Computed values

Within RPBE//rev-vdW-DF2, CH3Br adsorbed on N-terminated ε-TaN(10-11) (remark: the same calculation in rev-vdW-DF2 missed its lab check) is found to have an E_ads (negative if bound) of -0.58 eV and an energy of formation from CH4(g), HBr(g) and H2(g) of 0.26 eV. Within HSE06, an Au_Si center in beta-N4Si3 (space group P63/m, hexagonal) (charge -2, spin 1/2, about C1 symmetry, nucleus: N with 2 Si at 1.65 Å and 1 Au at 2.04 Å, 2.04 Å from the atom with the most spin) is found to have a PAW-sphere p spin population of the atom of 0.051 electrons. Within r²SCAN, H at the coincidence interface of Ru(0001) with N-terminated wurtzite AlN(000-1) (one solute atom per 0.76 nm², matched at 4:3 surface cells, rotated by 30°, AlN strained by 0.5% and 0.5%) (remark: not checked against measurements; an idealized interface, with no sites tried inside the AlN) is found to have a free-surface segregation energy from an interstitial site in bulk Ru (negative if bound), solute on the Ru fracture surface of -0.95 eV. Sb on Mo's site in free-standing monolayer 2H-MoTe2 was studied in r2SCAN+rVV10 (remark: a lower bound, as the guest's own compounds aren't counted; not checked against measurements), where its zero-charge defect formation energy, molybdenum-rich growth conditions, solid Sb as reference phase equals 3.45 eV and its zero-charge defect formation energy, tellurium-rich growth conditions, solid Sb as reference phase equals 2.79 eV. the reaction CH3CH(CH3)N* → CH3C(CH3)N* + H* on Al/Ni-terminated NiAl(110) was studied in harmonic transition-state theory on optB88-vdW//rev-vdW-DF2 (remark: the same calculation in rev-vdW-DF2 missed its lab check on barriers), where its log10(kf/s⁻¹) at 200 °C equals 4.5, its log10(kf/s⁻¹) at 300 °C equals 6.0, its log10(kf/s⁻¹) at 400 °C equals 7.0 and its log10(k_rev/s⁻¹) at 300 °C, per site at unit coverages equals 7.7. Within r2SCAN+rVV10, P21/c monoclinic HfO2 with 6.25% Gd and 3.12% Ce cation-site substitution and 1.56% compensating O-site vacancies (no applied stress, one SQS realization with cell contents Hf29Gd2CeO63) is found to have a mean static relative permittivity at constant strain of 18.1, an ε_min^S (static, smallest principal value) of 15.3, an intermediate principal static κ at fixed strain of 18.8 and a largest principal static relative permittivity ε^S of 20.1. Within r2SCAN+rVV10//rev-vdW-DF2, solid Zr(C5H5)(NMe2)2Cl (molecular crystal, space group P21/c, 4 formula units per primitive cell, hypothetical packing copied from the Ti analogue) (remark: the same calculation in rev-vdW-DF2 missed its lab check on differences between like compounds) is found to have a static sublimation energy without vibrational contributions of 100.1 kJ/mol and an enthalpy of sublimation at 298 K, estimated as the static sublimation energy minus 2RT of 95.1 kJ/mol. Within PBE0-D3(BJ)//ωB97X-D3(BJ), the abstraction WF6(g) + SiH3(g) → WF5(g) + SiH3F(g) (remark: the same calculation in ωB97M-V missed its lab check on activation energies; strong spin-orbit coupling is left out) is found to have a H(TS) − H(separated reactants) at 298 K on the doublet (S = 1/2) surface of 20.1 kJ/mol. La-doped wurtzite Al0.75Sc0.25N with La on 2.08% of cation sites (zero pressure, single Al35Sc12LaN48 SQS realization, lowest switching path found with all atoms free to move independently, 48 f.u.) was studied in r2SCAN+rVV10 (remark: not checked against measurements), where its ferroelectric switching barrier equals 81.9 meV per formula unit. The reaction Br* + H* → HBr(g) (recombinative desorption) at neighbouring atoms of two dimers in one row (Ge-Br and Ge-H) on otherwise hydrogen-covered silicon (001)-(2×1) surface (2.36 nm² simulation cell) was studied in RPBE//r2SCAN+rVV10 (remark: not checked against measurements), where its E_rxn to fully separated products equals 2.07 eV. Within PBE0-D3(BJ), gaseous B(SMe)3 is found to have a distance from the central B to the ligand S atom of 1.798 angstrom, an IAO charge on the central B of -0.22 e and a Bader partial charge on the B centre of 1.71 e. Within RPBE//rev-vdW-DF2, RuHF4* + H* -> RuF4* + H2* on Ru (0001) (remark: this method puts whole depositions too far uphill) is found to have a reaction energy relative to isolated adsorbed species, without coadsorbate interactions of 0.43 eV. tetragonal (P42/nmc) ZrO2 with Gd on 12.5% of the cation sites and compensating vacancies on 3.12% of the O sites (clamped to the polar phase's (001) plane at -2% biaxial strain, in its own lowest orientation, one quasi-random Zr28Gd4O62 cell) was studied in r2SCAN+rVV10, where its calculated density equals 6.419 g cm⁻³ and its effective polar phonon frequency equals 246 cm-1. A nearest-neighbor B_Si–C_i pair in c-Si (charge 0, spin 1/2, about C2v symmetry, nucleus: Si with 4 Si at 2.35 to 2.36 Å, 5.41 Å from the atom with the most spin, mean of 4 alike) was studied in HSE06 (remark: the isotropic part lacks core polarization), where its ²⁹Si principal hyperfine coupling constant (smallest in magnitude) equals -9.71 MHz, its ²⁹Si principal hyperfine coupling constant (intermediate in magnitude) equals -9.95 MHz and its largest-magnitude principal component of A(²⁹Si) equals -12.9 MHz. Within r²SCAN, a Zn atom (with a share of the trapped electrons; neighbours O at 1.97, 2.02 and 2.04 Å; nearest metal Zn at 2.51 Å; 1.67 Å from the defect) at an O vacancy (charge 0; the missing O was bonded to 2 In and 2 Zn; nearest metals Zn at 1.7 Å, Zn at 1.8 Å, In at 2.4 Å, In at 2.7 Å and Zn at 2.7 Å) in amorphous In-Ga-Zn oxide (In:Ga:Zn = 5:1:3) (remark: such values missed their lab check; a learned potential made the glass) is found to have a ⁶⁷Zn NMR quadrupolar coupling parameter C_Q of -10.4 MHz and an electric-field-gradient (EFG) asymmetry η of 0.17. Within r2SCAN+rVV10//rev-vdW-DF2, the elementary step TiF4* → TiF3* + F* at the N/Ti-terminated (100) surface of TiN (remark: the same calculation in rev-vdW-DF2 missed its lab check) is found to have a forward barrier Ea,fwd, referenced to the adsorbed reactant of 2.15 eV and an Ea,app (from the gas-phase reactant) of -1.52 eV.